Formula, Space group, System, Functional, Remark, Highest optical phonon frequency at Γ [cm^-1]
Al4PAsSb2, No. 160, +1.2% shear deformation between [1-100] and [11-20], HSE06, without LO-TO splitting, 428
HfZrGe2O8, No. 119, -, PET-MAD-S 1.6 (machine-learned potential), without LO-TO splitting, 912